TlGa4AsP4 (space group I-4)
functional: r²SCAN with spin-orbit coupling
r²SCAN spin-splitting energy ΔE at the CBM: 0.000 meV
r²SCAN conduction-band-edge Rashba constant: 0.00 eV Å
valley splitting at the valence band maximum (r2SCAN): 0.000 meV